Simulation summary

| Formula | Symmetry | System | Method | Remark | Result |
|---|---|---|---|---|---|
| tetragonal Pd₅AlGe | P4/mmm | lattice fixed to that of Pd₅SnGe | LDA | - | density of states N(E) averaged over approximately EF ± 0.2 eV 0.372 states/eV per atom |
| VCo3Si4 | R3 | - | PBEsol | - | density of states N(E) averaged over approximately EF ± 0.2 eV 0.917 states/eV per atom; G_VRH 94.11 GPa; E_Hill 245.4 GPa; stiffness matrix element C11 332.0 GPa; stiffness matrix element C12 122.1 GPa; stiffness matrix element C13 161.7 GPa |
| orthorhombic TaCoNiCu | Pmmm | lattice fixed to that of TaRuNiCu | PBEsol | - | density of states N(E) averaged over approximately EF ± 0.2 eV 1.376 states/eV per atom; avg. Fermi velocity vF 1.764 10⁵ m/s; largest single-site spin moment (m_max) 0.000 Bohr magnetons |
| tetragonal Ba₂Sb | I4/mmm | uniaxial strain ε = -1% along [110] | PBEsol | doubtful | density of states N(E) averaged over approximately EF ± 0.2 eV 0.695 states/eV per atom |
| tetragonal Co₂NiCdN | P4/mmm | - | SCAN | doubtful: the cells may be in different spin or electronic states, so their differences needn't come from the stated change | density of states N(E) averaged over approximately EF ± 0.2 eV 0.253 states/eV per atom; DOS spin polarization near EF -13.52 %; largest single-site spin moment (m_max) 1.423 Bohr magnetons |
| tetragonal ScNbIn | I4mm | - | r²SCAN+SOC | - | density of states N(E) averaged over approximately EF ± 0.2 eV 0.726 states/eV per atom; avg. Fermi velocity vF 2.823 10⁵ m/s |
| NbSi | Pnma | - | r²SCAN-L | - | density of states N(E) averaged over approximately EF ± 0.2 eV 0.560 states/eV per atom |
| ZrCo2P2 | P-3m1 | - | AM05 | - | density of states N(E) averaged over approximately EF ± 0.2 eV 0.828 states/eV per atom |
| tetragonal Pd₂Ni | I4/mmm | uniaxial strain ε = +1% along [001] | HSE06 | - | density of states N(E) averaged over approximately EF ± 0.2 eV 0.296 states/eV per atom; DOS spin polarization near EF -33.82 %; largest single-site spin moment (m_max) 1.363 Bohr magnetons; energy relative to the unstrained structure 0.486 meV/atom; uniaxial stress σ (positive in tension) 1.240 GPa |
| tetragonal HfZrNb₂Ge₂ | I4mm | - | HISS | - | density of states N(E) averaged over approximately EF ± 0.2 eV 0.353 states/eV per atom |
| cubic ScAgCuSi | F-43m | lattice fixed to that of ScAgCuAl | LAK | - | density of states N(E) averaged over approximately EF ± 0.2 eV 0.310 states/eV per atom; avg. Fermi velocity vF 7.401 10⁵ m/s |
| monoclinic Co₂Al₅ | C2/m | - | LDA | - | density of states N(E) averaged over approximately EF ± 0.2 eV 0.373 states/eV per atom |
| rhombohedral VNbC | R3m | - | optB88-vdW | - | density of states N(E) averaged over approximately EF ± 0.2 eV 0.902 states/eV per atom; avg. Fermi velocity vF 2.599 10⁵ m/s |
| LaAg2Al2 | I4/mmm | at 1.5 GPa | OFR2 | - | density of states N(E) averaged over approximately EF ± 0.2 eV 0.608 states/eV per atom |
| tetragonal CaAg₅In | I-4m2 | - | LDA (VWN) | - | density of states N(E) averaged over approximately EF ± 0.2 eV 0.369 states/eV per atom |
| orthorhombic Ta₅Cu | Cmmm | - | PBEsol | - | density of states N(E) averaged over approximately EF ± 0.2 eV 0.717 states/eV per atom; G_VRH 55.91 GPa; E_Hill 153.7 GPa; ν_VRH 0.374; longitudinal acoustic velocity (polycrystalline average) 4.170 km s⁻¹; polycrystalline transverse sound velocity 1.871 km s⁻¹ |
| rhombohedral Ba₂CuAg | R3m | - | rev-vdW-DF2 | - | density of states N(E) averaged over approximately EF ± 0.2 eV 0.655 states/eV per atom; avg. Fermi velocity vF 3.813 10⁵ m/s |
| trigonal Ti₃AlC₂N₂ | P3m1 | - | SG4 | - | density of states N(E) averaged over approximately EF ± 0.2 eV 0.307 states/eV per atom |
| trigonal SnGe₂ | P-3m1 | - | BEEF-vdW | - | density of states N(E) averaged over approximately EF ± 0.2 eV 0.075 states/eV per atom |
| trigonal W₃SSe₅ | P3m1 | - | rVV10 | - | density of states N(E) averaged over approximately EF ± 0.2 eV 0.419 states/eV per atom; G_VRH 26.25 GPa; E_Hill 66.57 GPa; stiffness matrix element C11 142.9 GPa; stiffness matrix element C12 3.50 GPa; stiffness matrix element C13 30.33 GPa |
| CaTiCu2 | P4/mmm | - | MS-PBEl | - | density of states N(E) averaged over approximately EF ± 0.2 eV 0.800 states/eV per atom; avg. Fermi velocity vF 2.863 10⁵ m/s; DOS spin polarization near EF 20.04 %; largest single-site spin moment (m_max) 0.367 Bohr magnetons |
| Ca2PdNiZn | Imm2 | - | vdW-DF-cx | - | density of states N(E) averaged over approximately EF ± 0.2 eV 0.457 states/eV per atom |
| ZrCu2Sn2 | I4/mmm | - | LDA | - | density of states N(E) averaged over approximately EF ± 0.2 eV 0.392 states/eV per atom |
| hexagonal V₂CPb | P6₃/mmc | lattice fixed to that of V₂CSn | LDA | - | density of states N(E) averaged over approximately EF ± 0.2 eV 0.657 states/eV per atom |
| tetragonal Ca₂AgGa | P4/mmm | - | LDA | - | density of states N(E) averaged over approximately EF ± 0.2 eV 0.621 states/eV per atom |
| tetragonal Hf₄W | I4/m | - | vdW-DF3-opt1 | - | density of states N(E) averaged over approximately EF ± 0.2 eV 1.213 states/eV per atom |
| tetragonal CaZnGa₃ | I-4m2 | - | LDA | - | density of states N(E) averaged over approximately EF ± 0.2 eV 0.214 states/eV per atom |
| orthorhombic Zr₃Al | Pmmn | lattice fixed to that of Zr₃Sn | r2SCAN | doubtful: the average over energy may be far from the value at the Fermi level itself, and can even change the other way | density of states N(E) averaged over approximately EF ± 0.2 eV 0.860 states/eV per atom |
| orthorhombic B₅N₄Sb | Imm2 | lattice fixed to that of B₅N₄As | r2SCAN | - | density of states N(E) averaged over approximately EF ± 0.2 eV 0.099 states/eV per atom |
| tetragonal WRh₂Cu | I4/mmm | - | vdW-DF2 | - | density of states N(E) averaged over approximately EF ± 0.2 eV 0.465 states/eV per atom; avg. Fermi velocity vF 5.453 10⁵ m/s |
| orthorhombic La₂PdCuAl₄ | Amm2 | - | r2SCAN | - | density of states N(E) averaged over approximately EF ± 0.2 eV 0.390 states/eV per atom |
| MgLa2Hg3 | P4/mmm | - | LDA | - | density of states N(E) averaged over approximately EF ± 0.2 eV 0.758 states/eV per atom |